Computed values

formula & case & theory & remark & result \\
\hline
monoclinic HfO$_2$(001) sandwiched between TaC(001) electrodes & Hf atom (bonded to 4 O at 1.93 to 2.28 Å and 1 C at 2.38 Å; 2.5 Å into the monoclinic HfO2(001) from the electrode's outer plane) in a stack & LAK ΔSCF on r²SCAN geometries & atoms' shifts narrowly missed their lab check; one small model of the interface; a final state screened by an electron from the metal, up to 1 eV under the poorly screened one; the oxide's binding energies are probably too high & Hf 4f chemical shift with respect to HfF$_4$ vapour (solid's binding energy from the Fermi level, vapour's from the vacuum level) -8.65 eV \\
o-phase Hf$_{0.5}$Zr$_{0.5}$O$_2$ with W(001) top and bottom electrodes and 6.0 added O per nm² & Hf atom (bonded to 7 O at 2.04 to 2.40 Å; 3.0 Å into the orthorhombic Hf0.5Zr0.5O2 from the electrode's outer plane that the polarization points away from) in a stack & r²SCAN ΔSCF & atoms' shifts narrowly missed their lab check; one small model of the interface; the stack has a lower, rebuilt form; the oxide's binding energies are probably too high & Hf 4f chemical shift with respect to HfF$_4$ vapour (solid's binding energy from the Fermi level, vapour's from the vacuum level) -8.70 eV \\
monoclinic HfO$_2$(001) sandwiched between TaN(001) electrodes & Hf atom (bonded to 4 O at 1.96 to 2.29 Å and 1 Ta at 3.16 Å; 3.0 Å into the monoclinic HfO2(001) from the electrode's outer plane) in a stack & r²SCAN ΔSCF & atoms' shifts narrowly missed their lab check; one small model of the interface; the stack has a lower, rebuilt form; a final state screened by an electron from the metal, up to 1 eV under the poorly screened one; the oxide's binding energies are probably too high & Hf 4f chemical shift with respect to HfF$_4$ vapour (solid's binding energy from the Fermi level, vapour's from the vacuum level) -8.60 eV \\
HfO$_2$/SiO$_2$ gate stack on Si(110) & mean line of the regular Hf atoms inside the amorphous HfO2 in a stack & HSE06 ΔSCF & one small model of the interface & difference of the Hf 4f binding energy from that of gaseous HfF4 (the solid's counted from the valence band maximum of Si, and the gas's from the vacuum level) -8.82 eV \\
amorphous HfO2 between W(110) electrodes with 6.2 more O per nm² & Hf atom (bonded to 6 O at 2.01 to 2.66 Å and 1 W at 2.92 Å; 2.5 Å into the amorphous HfO2 from the electrode's outer plane) in a stack & r²SCAN ΔSCF & atoms' shifts narrowly missed their lab check; one small model of the interface; the stack has a lower, rebuilt form; a final state screened by an electron from the metal, up to 1 eV under the poorly screened one; the oxide's binding energies are probably too high & Hf 4f chemical shift with respect to HfF$_4$ vapour (solid's binding energy from the Fermi level, vapour's from the vacuum level) -8.96 eV \\
amorphous HfO2 on amorphous Al2O3 & mean line of the regular Hf atoms inside the amorphous HfO2 in a stack & PBEsol ΔSCF on HSE06 geometries & one small model of the interface & Hf 4f BE shift with respect to HfF$_4$ vapour (energy zero: a-HfO$_2$ valence band maximum for the solid, vacuum level for the vapour) -10.48 eV \\
amorphous HfO$_2$ on an amorphous SiO$_2$ substrate & mean line of the regular Hf atoms inside the amorphous HfO2 in a stack & PBEsol ΔSCF on HSE06 geometries & one small model of the interface & Hf 4f BE shift with respect to HfF$_4$ vapour (energy zero: a-HfO$_2$ valence band maximum for the solid, vacuum level for the vapour) -10.43 eV \\
monoclinic HfO2(010) between Pt(111) electrodes & Hf atom (bonded to 5 O at 1.96 to 2.69 Å and 1 Pt at 2.62 Å; 2.5 Å into the monoclinic HfO2(010) from the electrode's outer plane) in a stack & PBEsol ΔSCF on r²SCAN geometries & atoms' shifts narrowly missed their lab check; one small model of the interface; the oxide's binding energies are probably too high & Hf 4f chemical shift with respect to HfF$_4$ vapour (solid's binding energy from the Fermi level, vapour's from the vacuum level) -9.51 eV \\
TiN(001)/a-HfO$_2$/TiN(001) stack with 5.2 extra O atoms per nm² & Hf atom (bonded to 5 O at 2.00 to 2.14 Å and 1 F at 2.06 Å; bonded to the added F; 3.1 Å into the amorphous HfO2 from the electrode's outer plane) at interstitial F (2.5 Å into the amorphous HfO2 from the electrode's outer plane) in a stack & PBEsol ΔSCF on r²SCAN geometries & atoms' shifts narrowly missed their lab check; one small model of the interface; the stack has a lower, rebuilt form; includes a wider rearrangement of the stack; atoms move off their sites; the oxide's binding energies are probably too high & Hf 4f chemical shift with respect to HfF$_4$ vapour (solid's binding energy from the Fermi level, vapour's from the vacuum level) -8.92 eV \\
Ge(001)–HfO$_2$ interface & mean line of the regular Hf atoms inside the amorphous HfO2 in a stack & r²SCAN ΔSCF on HSE06 geometries & one small model of the interface & difference of the Hf 4f binding energy from that of gaseous HfF4 (the solid's counted from the valence band maximum of Ge, and the gas's from the vacuum level) -9.40 eV \\
Mo(110)/monoclinic HfO$_2$(010)/Mo(110) with an excess of 5.6 O atoms nm⁻² & Hf atom (bonded to 6 O at 2.04 to 2.31 Å; 2.7 Å into the monoclinic HfO2(010) from the electrode's outer plane) in a stack & r²SCAN ΔSCF & atoms' shifts narrowly missed their lab check; one small model of the interface; a final state screened by an electron from the metal, up to 1 eV under the poorly screened one; the oxide's binding energies are probably too high & Hf 4f chemical shift with respect to HfF$_4$ vapour (solid's binding energy from the Fermi level, vapour's from the vacuum level) -9.06 eV \\
monoclinic HfO$_2$(001) sandwiched between Ti$_3$AlC(001) electrodes & Hf atom (bonded to 4 O at 1.98 to 2.29 Å, 1 Al at 2.91 Å and 1 Ti at 3.27 Å; 2.6 Å into the monoclinic HfO2(001) from the electrode's outer plane) in a stack & r²SCAN ΔSCF & atoms' shifts narrowly missed their lab check; one small model of the interface; the stack's own moments are left out; a final state screened by an electron from the metal, up to 1 eV under the poorly screened one; the oxide's binding energies are probably too high & Hf 4f chemical shift with respect to HfF$_4$ vapour (solid's binding energy from the Fermi level, vapour's from the vacuum level) -9.02 eV \\
amorphous HfO2 on amorphous InGa3Zn2O8 & mean line of the regular Hf atoms inside the amorphous HfO2 in a stack & HSE06 ΔSCF & one small model of the interface & Hf 4f BE shift with respect to HfF$_4$ vapour (energy zero: a-InGa$_3$Zn$_2$O$_8$ valence band maximum for the solid, vacuum level for the vapour) -11.73 eV \\
amorphous Hf$_{0.5}$Zr$_{0.5}$O$_2$ on an amorphous SiO$_2$ substrate & mean line of the regular Hf atoms inside the amorphous Hf0.5Zr0.5O2 in a stack & r²SCAN ΔSCF on HSE06 geometries & one small model of the interface & Hf 4f BE shift with respect to HfF$_4$ vapour (energy zero: a-Hf$_{0.5}$Zr$_{0.5}$O$_2$ valence band maximum for the solid, vacuum level for the vapour) -10.70 eV \\
a-HfO$_2$/ML-WSe$_2$ & mean line of the regular Hf atoms inside the amorphous HfO2 in a stack & r²SCAN ΔSCF on HSE06+D3(BJ) geometries & one small model of the interface & difference of the Hf 4f binding energy from that of gaseous HfF4 (the solid's counted from the valence band maximum of monolayer WSe2, and the gas's from the vacuum level) -9.08 eV \\